Within r2SCAN ΔSCF, an O atom (of a hydroxyl; neighbours In at 2.16 Å (which has 6 O), In at 2.28 Å (5 O), In at 2.40 Å (6 O); H at 1.028 Å; 1.03 Å from the defect) at interstitial H (charge -1; as a hydroxyl; nearest metals In at 2.3 Å, In at 2.7 Å, In at 2.7 Å, In at 2.8 Å and In at 3.1 Å) in In2O3 in the amorphous phase (remark: a learned potential made the glass; it may ionize in a larger cell; metals trap two of the electrons, and in HSE06 such forms are almost never as stable as charge +1; includes a lasting rearrangement of the glass; without the cell's charged background, about 0.2 eV higher per unit of positive charge) is found to have a ΔE_B(O 1s) with respect to the pristine-film O average of 0.48 eV. Within harmonic transition-state theory on RPBE//rev-vdW-DF2, the reaction Co(acac)2* → Co(CH3C(O)CHC(CH2)O)(acac)* + H* on Co/Si-terminated CoSi(100) precovered with 20.5 Co per nm² (1.56 nm² cell, acac: acetylacetonate) (remark: may include the slab's own magnetism; may be too fast, as any rise to the separated fragments isn't counted) is found to have a log₁₀ of the forward rate constant k_f (s⁻¹) at 200 °C of 5.0, a log₁₀ of the forward rate constant k_f (s⁻¹) at 300 °C of 6.2, a log₁₀ of the forward rate constant k_f (s⁻¹) at 400 °C of 7.1 and a log10 of the reaction probability per gas-surface collision at 300 °C of -13.7. Within rev-vdW-DF2, Sc(Me-amd)3 adsorbed on Al/Sc-terminated Al3Sc(111) precovered with 6.9 H per nm² (2.03 nm² cell, Me-amd: N,N'-dimethylacetamidinate) (remark: this method missed its lab check on clean surfaces; the search may have missed a lower arrangement of the layer) is found to have an adsorption energy E_ads (negative = bound) of -1.99 eV. Within HSE06 on r2SCAN geometries, a Ga atom (bonded to 3 O and 1 H; to 4 O without the defect; 1.69 Å from the defect) at an O vacancy holding one H (charge +1; as H on metal; the missing O was bonded to 2 Ga and 1 Zn; nearest metals Ga at 1.8 Å, Ga at 1.8 Å, Zn at 2.6 Å, Zn at 3.2 Å and Ga at 3.4 Å) in amorphous In-Ga-Zn oxide (In:Ga:Zn = 1:3:6) (remark: such values missed their lab check; a learned potential made the glass) is found to have a C_Q(⁷¹Ga) of 19.2 MHz. The B_C-Mg_C associate in carbon (Fd-3m) (charge +1, spin 1, about C3v symmetry, nucleus: C with 4 C at 1.53 to 1.54 Å, 2.35 Å from the atom with the most spin, mean of 6 alike) was studied in DFT-HSE06, where its ¹³C hyperfine A-tensor eigenvalue closest to zero equals 8.92 MHz, its ¹³C hyperfine tensor eigenvalue with the second-largest absolute value equals 9.06 MHz, its A(¹³C) principal value (largest in magnitude) equals 16.6 MHz and its core-polarization contribution to the ¹³C isotropic hyperfine coupling constant equals -2.44 MHz. The Cr_i defect in low quartz (silica) (in the growth that favours it most, with chemical potentials relative to the elements of 0 eV for Cr) was studied in r2SCAN with HSE06 band edges (remark: a lower state may be missing; the guest may have taken a host atom's site; not checked against measurements), where its defect formation energy at the valence band maximum (q = -2) equals 18.49 eV. a polar o-phase (Pca21) HfO2 (101) film with 6 layers of metal ions and vacuum on both sides (polar axis c, with 3 H2O taken up on each face and 1 × (H⁺ taken off on the positive face and H⁺ added on the negative face) per 36 Å² cell) was studied in HSE06 on r2SCAN+rVV10 geometries (remark: not checked against measurements; the bare film is only metastable; sensitive to the arrangement of H), where its change in ionization potential relative to the bare film (from the bulk VBM, averaged over both surfaces) equals -1.25 eV. Within RPBE ΔSCF on r2SCAN+rVV10 geometries, a surface Ta atom (bonded to 3 N, and to 2 C and Mo of the adsorbate; level with the adsorbate-free surface's top heavy atom) beside reacted Mo(CO)6 (split into C5MoO5 (on Ta) and CO (on Ta)) on bare θ-TaN(0001), ending in Ta (coverage 1.12 per nm²) (remark: its lab check passed, but had no case like this; the surface is metastable, as it has a lower form; other products may be lower) is found to have a Ta 4f7/2 core-level shift with respect to the substrate line of -0.32 eV.